DFT results

interstitial Si in amorphous Ta50Si20N30 (inserted into the largest voids, then relaxed, average over sites) was studied in PBEsol on r²SCAN geometries (remark: the same calculation in r2SCAN missed its lab check; a learned potential made the glass; the glass settled further at some sites; single hops understate the barrier to diffusion), where its barrier of the easiest single hop equals 1.34 eV and its solution energy at the easiest hop's saddle (against bulk Si) equals 1.76 eV.